compound, system, functional, Al-O distance in the transition state (breaking bond) [Å], magnitude of the transition state's imaginary frequency (rigid slab) [cm-1], net Bader charge on the adsorbate in the transition state [e], zero-point correction to the forward barrier [eV]
the reaction Al(hfac)(CH3)* → Al(CH3)* + hfac* on Ru(0001), hfac: hexafluoroacetylacetonate, rev-vdW-DF2, 2.82, 34, -0.36, -0.05